First-principles data

Task: estimate the DFT-r2SCAN result for Os_W at the unstable stacking fault along the 1/2[1-11] slip path on (110) in cubic W (Im-3m, no. 229).
Answer: Bader charge of Os (on the site nearest the fault plane) -1.11 e, distance from Os to its nearest atom (on the site nearest the fault plane) 2.653 Å, Bader charge of Os (far from the fault) -1.16 e, distance from Os to its nearest atom (far from the fault) 2.75 Å and relaxation volume (far from the fault) -1.6 Å³

Q: What does DFT-r2SCAN give for Os on Ta's site at the top of the slip by 1/2[1-11] on (110) in Ta (Im-3m)?
A: The Bader charge of Os (on the site nearest the fault plane) is -1.87 e, the distance from Os to its nearest atom (on the site nearest the fault plane) is 2.689 Å, the Bader charge of Os (far from the fault) is -1.89 e, the distance from Os to its nearest atom (far from the fault) is 2.797 Å and the relaxation volume (far from the fault) is -5.4 Å³.

Q: What does DFT-r2SCAN give for cleavage along a (111) plane doped with Os at Al sites in cubic Al (Fm-3m, no. 225) (3.63 Os atoms/nm² (1 per 4 primitive surface cells), charge-neutral supercell, cleaved between atomic layers 2.30 Å apart, Os on the relaxed cleavage surface)?
A: The Bader charge of Os is -3.36 e, the shortest Os-Al distance is 2.545 Å and the height of Os above the outermost host atom is -0.31 Å.

Task: estimate the DFT-r2SCAN result for cleavage through a sheet of Os on Cu sites in the (111) plane of Cu (Fm-3m) (4.52 Os per nm² or 1 per 4 primitive cells of the plane, neutral cell, cut between atomic planes 2.06 Å apart, with Os on the relaxed surface after cleaving).
Answer: Bader charge of Os -0.42 e, shortest Os-Cu distance 2.512 Å and height of Os above the outermost host atom -0.10 Å